{"compound": "Ag2GaAlO4", "space_group": "I-4", "system": "neutral Ag vacancy (site 2 of 2), 32-atom cell, from the pure elements", "method": "BEEF-vdW", "remark": "doubtful: it includes the strain energy of another functional's geometry", "formation enthalpy [eV]": 0.78}
{"compound": "Zr6CN2", "space_group": "P-31m", "system": "neutral N vacancy defect (Vac_N), 27-atom supercell, elemental reference states", "method": "GGA-PBEsol", "formation enthalpy [eV]": 4.34}
{"compound": "Ni3CuO", "space_group": "Pm-3m", "system": "neutral O vacancy defect (Vac_O), 40-atom supercell, elemental reference states", "method": "MS1", "remark": "doubtful: it includes the strain energy of another functional's geometry", "formation enthalpy [eV]": -0.01}
{"compound": "Li2LaBiSe4", "space_group": "P2/m", "system": "neutral La vacancy defect (Vac_La), 32-atom supercell, elemental reference states", "method": "r²SCAN", "remark": "doubtful: it includes the strain energy of another functional's geometry", "formation enthalpy [eV]": 8.48}
{"compound": "VNi2Si3", "space_group": "R3m", "system": "neutral Ni vacancy (next to 5 Si and 3 V), 24-atom cell, from the pure elements", "method": "r²SCAN", "formation enthalpy [eV]": 1.64}
{"compound": "MgTl2SnTe4", "space_group": "I-42m", "system": "neutral Sn interstitial, 32-atom cell, from the pure elements", "method": "MACE-MPA-0 (machine-learned potential)", "formation enthalpy [eV]": 0.54}
{"compound": "Rb5AuO2Po", "space_group": "P4/mmm", "system": "neutral Rb antisite on the Au site (Rb_Au), 36-atom supercell, elemental reference states", "method": "HSE", "formation enthalpy [eV]": 1.79}
{"compound": "Hf3TaNb3C7", "space_group": "Cm", "system": "neutral C vacancy defect (Vac_C) (site 5 of 7), 42-atom supercell, elemental reference states", "method": "N12", "remark": "doubtful: it includes the strain energy of another functional's geometry", "formation enthalpy [eV]": 0.25}